Computed values

A Li_Ca center in CaWO4 (No. 88) was studied in HSE06 (remark: further charges may be stable), where its E(−1/0) - E_VBM equals 0.67 eV and its E_CBM - E(−1/0) equals 5.02 eV. The (100) surface of Sc2PdCu (P4/mmm) (ending in PdCu over 2 Sc and, on the other side, ending in 2 Sc over PdCu) was studied in r2SCAN, where its average surface energy equals 1.68 J m-2 and its average tensile surface stress (τ_11 + τ_22)/2 equals 0.7 N/m. An Al_Si center in SiO2 (No. 9) (site 4a at 0 0.13 0) was studied in r²SCAN with HSE06 band edges (remark: further charges may be stable), where its E(−1/0) - E_VBM equals 2.78 eV and its E_CBM - E(−1/0) equals 4.72 eV. Within r2SCAN, a dilute B_Ge center in Sc5Ge4 (No. 62) is found to have an enthalpy of dissolution per solute atom at saturation of 1.85 eV and a volume change ΔV of -13.5 Å³ per solute atom.